[r2SCAN meta-GGA] Cu3O14P4 (P2_1/c): magnetisation μ_0M = 0.045 T, spin polarisation at the Fermi level = -100 %